DFT results

Crystal, System, Theory, Remark, "Standard deviation of the whole ESR pattern from In, Ga and H hyperfine splittings [mT]", "Standard deviation of the whole ESR pattern from In, Ga and H hyperfine splittings (without the nucleus that adds most) [mT]", Participation ratio of the spin (as a share of a cell of about 170 atoms)
amorphous InGaZnO4 quenched at 3 K/ps, "O vacancy holding one H (charge 0; as H on metal; the missing O was bonded to 1 In, 1 Ga and 2 Zn; nearest metals Ga at 2.0 Å, In at 2.1 Å, Zn at 2.1 Å, Ga at 2.9 Å and Zn at 3.3 Å)", HSE06 on r2SCAN geometries, not checked against measurements; a learned potential made the glass; this form is never the stable one in HSE06, 87.9, 48.6, 0.043